First-principles data

When an O atom (bonded to 2 In and 1 Zn at 1.92 to 2.20 Å) in amorphous InGaZnO4 generated with a cooling rate of 270 K/ps (pristine structure from quench run 1) is calculated with LAK on r²SCAN geometries (remark: such values missed their lab check; a learned potential made the glass), the C_Q (e²qQ/h) of ¹⁷O is 3.61 MHz.